Simulation summary

formula & space group & functional & CBM effective mass [m0] \\
\hline
CrAlCl6 & R-3 & DFT-r2SCAN & 2.52 \\
Li2BeSnSe4 & I-4 & DFT (LDA) & 0.27 \\
KNa$_4$CuO$_2$Se & P4/mmm & DFT-PBEsol & 0.57 \\
Al$_3$P$_2$As & P3m1 & TASK & 0.31 \\